Simulation summary

NaHoCl4 (sodium holmium chloride) (P-1), (11-1) surface plane by the study of adsorption in HSE06 (starting from r2SCAN+rVV10's structures) → adsorption energy of CO by HSE06 -0.33 eV
PrBiOSe2 (001) (P4/nmm) by the study of adsorption in HSE06 (starting from PBEsol's structures) → adsorption energy of CO by HSE06 -0.01 eV
CuIn5Se8 (copper indium selenide) (P-42m), (001) surface plane by the study of adsorption in HSE06 (starting from r2SCAN+rVV10's structures) → adsorption energy of CO by HSE06 -0.41 eV